Computed values

Crystal, Space group, Case, Theory, Calculated bandgap [eV]
monoclinic BiSbSeTe2, "Pm, No. 6", "free-standing 2D crystal, 1 monolayer", r2SCAN+D3(BJ), 0.80